{"formula": "MgCdIn4O8", "sg": "C2/m", "case": "Pb dopant on an In site (Pb_In) (6-fold site), substituted fraction x = 1/8", "xc": "r2SCAN", "unit cell dimension a [Å]": 11.08, "lattice parameter b [Å]": 6.497, "lattice parameter c [Å]": 6.405, "average of the 6 shortest interatomic distances from the doping site [Å]": 2.261, "relative variation of the volume per atom [%]": 2.149}